Calculated properties

Calculations on an O-vacancy defect near the HfO2(100) (orthorhombic)/SiO2 (amorphous) interface (0.7 Å from interface 1 on the orthorhombic HfO2 side, site coordinated by 2 Hf) with HSE06 hybrid DFT (remark: one site in one model; this method missed its lab check) yield a vertical +1→0 CTL above the VBM of o-HfO2 of 5.99 eV, an E(q = 0, geometry of q = +1) − E(q = 0, relaxed geometry) of 1.09 eV, a vertical 0→+1 CTL above the VBM of o-HfO2 of 3.71 eV, an E(q = +1, geometry of q = 0) − E(q = +1, relaxed geometry) of 1.18 eV and a 1D configuration coordinate offset ΔQ, charge states +1/0 of 4.4 amu^½ Å.